{"formula": "dibarium magnesium disilicate", "sg": "P-42_1m, no. 113", "xc": "r2SCAN meta-GGA", "net spin moment [μB per atom]": 0.0}
{"formula": "Ba3S2F2", "sg": "R-3m, no. 166", "xc": "r2SCAN+rVV10", "net spin moment [μB per atom]": 0.0}
{"formula": "full-Heusler TiRu2Si", "xc": "r2SCAN+rVV10", "net spin moment [μB per atom]": 0.0}
{"formula": "ThTeBr2", "sg": "Cmc21", "xc": "r2SCAN+rVV10", "net spin moment [μB per atom]": 0.0}
{"formula": "plumbous iodide", "sg": "Pnnm, no. 58", "xc": "r2SCAN+rVV10", "net spin moment [μB per atom]": 0.0}
{"formula": "InNdTe3", "sg": "Cmcm, no. 63", "xc": "r2SCAN meta-GGA", "remark": "4f moments left out", "net spin moment [μB per atom]": 0.0}
{"formula": "CaTiB2O6", "sg": "R-3, no. 148", "xc": "r2SCAN meta-GGA", "net spin moment [μB per atom]": 0.0}
{"formula": "SrLu11Ir12", "sg": "Cmmm", "xc": "r2SCAN meta-GGA", "net spin moment [μB per atom]": 0.0}